First-principles data

PBEsol predicts that Pd9NiAg2 (P4/mmm, no. 123) (biaxially strained by -3% in the (001) plane, cell otherwise fixed) (remark: doubtful) has an E(ε) − E(0) of 36.05 meV/atom.
PET-MAD-S 1.6 (machine-learned potential) gives TaNb2Mo3 (I4/mmm, no. 139) a mean atomic volume of 16.8 Å3/atom.
r2SCAN gives Ir3CuAl4 (Pmmm) a heat of formation of -0.85 eV/atom.
rVV10 predicts that C4H6I2N2Zn (Cmcm) (at 2 GPa) has a lowest Γ-point phonon frequency excluding acoustic modes (imaginary reported as negative) of -223.5 1/cm.
r2SCAN predicts that Cd2GeSe4 (I-4, no. 82) has an electron effective mass of 0.15 m_e.
LAK predicts that IrAl8 (I4/mmm, no. 139) (pressure: 10 GPa) has a calculated energy band gap of 0.00 eV.
PBEsol gives NbVF6 (Fm-3m, no. 225) (remark: not the ground state) a heat of formation of -2.80 eV/atom.
PET-OMat-S (machine-learned potential) predicts that Mn2Fe9Co (P-6m2, no. 187) (uniaxial [0001] strain of -3%) has a mean atomic volume of 10.1 Å3/atom.